crystal & space group & case & theory & remark & result \\
\hline
baddeleyite-type HfO2 & - & cobalt on the hafnium site (Co_Hf), charge -1, spin 2, about C1 symmetry, nucleus: O with 1 Co at 1.93 Å and 2 Hf at 2.07 to 2.12 Å, 1.93 Å from the atom with the most spin & r2SCAN on HSE06 geometries & - & CQ(¹⁷O) -2.39 MHz; atomic spin population (Voronoi partitioning) 0.208 electrons \\
low quartz (SiO2) & - & carbon–gallium complex (C_O–Ga_Si), charge -1, spin 1, about C1 symmetry, nucleus: O with 2 Si at 1.60 to 1.63 Å, 2.79 Å from the atom with the most spin & r2SCAN on HSE06 geometries & - & CQ(¹⁷O) -4.61 MHz; atomic spin population (Voronoi partitioning) 0.029 electrons \\
alpha-Al2O3 & R-3c & C on Al's site next to a vacancy of Al, charge 0, spin 1, about C1 symmetry, nucleus: O with 4 Al at 1.85 to 2.07 Å, 2.45 Å from the atom with the most spin & DD-PBE0 on HSE06 geometries & the ground state is unsure; the sign means little, as η is near 1 & CQ(¹⁷O) 0.82 MHz \\